DFT results

## As4 Bi1 La5 [I4/mmm]
revTPSS results
reflectivity at 589 nm: 34.67 %
real refractive index (589 nm): 3.065
extinction coefficient at 589 nm: 1.497
real refractive index (193 nm): 1.340
extinction coefficient at 193 nm: 2.198

## Cu2CdSnS4 [Pmm2]
GGA-PBEsol results
reflectivity at 589 nm: 24.03 %
real refractive index (589 nm): 2.660
extinction coefficient at 589 nm: 0.781
real refractive index (193 nm): 2.206
extinction coefficient at 193 nm: 1.871

## Ca3Sc2O7 [I4/mmm], on the lattice of Ba3Sc2O7
GGA-PBEsol results
reflectivity at 589 nm: 2.761 %
real refractive index (589 nm): 1.379
extinction coefficient at 589 nm: 0.114
real refractive index (193 nm): 1.877
extinction coefficient at 193 nm: 1.004

## Ga1 Si1 Zr6 [P-6m2], on the lattice of Ti6GaSi
r²SCAN results
reflectivity at 589 nm: 60.45 %
real refractive index (589 nm): 3.279
extinction coefficient at 589 nm: 3.854
real refractive index (193 nm): 1.470
extinction coefficient at 193 nm: 2.390